DFT results

When F_i-Hf_In in InGaZnO4 (space group P2/m) (cation-ordered structure, In site coordinated by 6 O, average distance 2.19 Å, total magnetic moment 1 μB for q = +1 and 0 μB for q = 0, metastable configuration for q = +1) is calculated with DD-r²SCAN (remark: from an extrapolated curve; such values missed their lab check), the relaxation energy (charge +1, from the geometry of charge 0) is 1.05 eV.